Nb6ScLaO12 in P-31m, gap: own, wavelength: 1550, thickness: 500
functional: r2SCAN meta-GGA
calculated energy of the absorption threshold above the fundamental gap: 0.01 eV
calculated Kane energy at the minimum direct band gap: 1.65 eV
optical constant n at 1550 nm: 2.90
birefringence at 1550 nm: 0.858

NbKTe2 in P-6m2
functional: G₀W₀@r2SCAN
onset energy of fast electron-initiated impact ionization (G0W0): 2.1 eV
calculated G0W0 quasiparticle gap used in the ionisation rate calculation: 0.88 eV
fast impact ionisation onset E_onset for holes (G₀W₀): 3.3 eV
G_0W_0 lifetime τe at E − E_CBM = 15 eV: 0.43 fs